Computed values

| Formula | Space group | Functional | Average net Bader charge per Ir atom [e] | Average net Bader charge per Ga atom [e] | Average net Bader charge per Ge atom [e] |
|---|---|---|---|---|---|
| IrGaGe | F-43m | DFT-r2SCAN | -1.22 | 0.74 | 0.49 |